{"formula": "B_Si at the coincidence interface of B20 CoSi(001) with O-terminated α-quartz SiO2(0001)", "case": "solute occupying the most open Si site, one per 1.54 nm², surface cells matched 8:7, rotated by 0°, SiO2 strained 2.9% and 1.8%", "xc": "r2SCAN meta-GGA", "remark": "not checked against measurements; an idealized interface, with no sites tried inside the SiO2; the partner has distorted; the host has moments that may be an artifact; the interface was relaxed in a higher electronic state", "segregation energy from a substitutional site in bulk CoSi (negative if bound) [eV]": -0.58}
{"formula": "Cl substituting for Si at the coincidence interface of B20 CoSi(001) with Ti(0001)", "case": "1 solute per 1.15 nm², 6:15 surface unit cell match, twist angle 0°, Ti strain 3.4% and -0.5%", "xc": "r2SCAN meta-GGA", "remark": "not checked against measurements; an idealized interface, with no sites tried inside the Ti; the partner has distorted; a lower structure may exist; a lower, rearranged form isn't counted; the host has moments that may be an artifact; the interface was relaxed in a higher electronic state; the solute relaxes over 1 Å off that site", "segregation energy from a substitutional site in bulk CoSi (negative if bound) (most stable site) [eV]": -3.96}
{"formula": "Cl substituting for Co at the coincidence interface of B20 CoSi(001) with two sheets of graphene", "case": "substituting on the most open Co site, one solute atom per 0.77 nm², matched at 4:15 surface cells, rotated by 15°, graphene strained by 0.8% and -3%", "xc": "r2SCAN+rVV10", "remark": "not checked against measurements; an idealized interface, with no sites tried inside the graphene; may not be fully relaxed; the host has moments that may be an artifact; the interface was relaxed in a higher electronic state; the solute relaxes over 1 Å off that site", "segregation energy from a substitutional site in bulk CoSi (negative if bound) [eV]": -6.12}
{"formula": "P replacing Co at the coincidence heterointerface of CoSi(001) in the B20 structure and the Ti-terminated (111) face of TiN", "case": "substituting for Co 0.9 Å from the interface plane, one solute atom per 1.15 nm², matched at 6:15 surface cells, rotated by 0°, TiN strained by 1.5% and -2.4%", "xc": "r2SCAN meta-GGA", "remark": "not checked against measurements; an idealized interface, with no sites tried inside the TiN; the host has moments that may be an artifact; the interface was relaxed in a higher electronic state", "segregation energy from a substitutional site in bulk CoSi (negative if bound) [eV]": -3.08}